G0W0 from r²SCAN gives InSn2As2 (space group R-3m) an excited-electron lifetime at 2 eV from one-shot GW of 11.6 fs, an inelastic mean free path (IMFP) of 2 eV electrons from G₀W₀ of 13.2 nm, an inelastic mean free path (IMFP) of 5 eV electrons from G₀W₀ of 2.7 nm, an inelastic lifetime τ of 2 eV holes in the G0W0 approximation of 10.6 fs and a G0W0 hole inelastic mean free path at 2 eV of 8.0 nm.
HSE predicts that the cesium strontium iodide CsSr2I5 (space group #63) has a volume of 50.8 Å³ per atom.
HSE predicts that the lutetium yttrium oxide Lu3YO6 (space group #146) (temperature: 300) has a BTE-calculated κ_latt in the direction of easiest heat flow at 300 K (DFT-HSE06) of 11.24 W/mK, an isotropic average of κl at 300 K in the absence of isotopic disorder (HSE06 Boltzmann transport calculation) of 11.02 W/mK, a Γ_4ph/Γ_total of heat-carrying modes (300 K, BTE, HSE06) of 3.0 %, a phonon MFP at 50% of cumulative κL at 300 K from the HSE06 Boltzmann transport equation of 127.3 nm, an a-axis lattice thermal conductivity at 300 K (BTE, HSE06) of 11.24 W/mK and a lattice thermal conductivity along the b axis at 300 K from the Boltzmann transport equation with HSE06 of 11.24 W/mK.
GGA-PBEsol predicts that NaLa2Si2SBr (space group #160) has a B0 of 43 GPa.
r²SCAN+rVV10, from the optical spectrum gives the copper selenide Cu3Se4 (space group #164) a free-carrier plasma frequency ωp of 3.53 eV.
Ziman's formula (on r²SCAN's electron-phonon coupling, with PBEsol's spin-orbit correction) predicts that the scandium hafnium titanium nitride ScHf2TiN4 (space group #65) (spin-orbit: if heavy) has a d ln ρe-ph/dT at T = 300 K (r2SCAN, SOC-corrected where applicable) of 0.437 % per K.
r²SCAN gives Sc6Fe16Ga7 (space group Fm-3m) a formation enthalpy of -0.20 eV/atom.
r²SCAN predicts that the tantalum arsenide TaAs (space group #187) has a G of 113 GPa and an elastic modulus of 282 GPa.
Eliashberg theory (on r²SCAN's linear response, with PBEsol's spin-orbit correction) predicts that the indium telluride In3Te4 (space group #166) (spin-orbit: if heavy) has a r2SCAN superconducting coherence length in the clean limit, including any spin-orbit correction of 781 nm and a λ⟨ω²⟩ (r2SCAN, with any SOC correction) of 36 meV².
r²SCAN+U gives alpha-VO(SO4) a ρ of 3.50 g/cm³. Experiment gives it a density of 3.36 g/cm³ (α, powder, X-ray density).
r²SCAN+rVV10 predicts that a (111)-oriented Cd4AsP3 surface (space group #4) has a surface energy γ of 0.72 J/m².
r²SCAN with the gap of HSE06, with independent particles predicts that CaLaAgSe2S (space group #62) has an imaginary part of the film's refractive index at 248 nm of 1.67 and an optical constant n of the film at a wavelength of 248 nm of 2.70.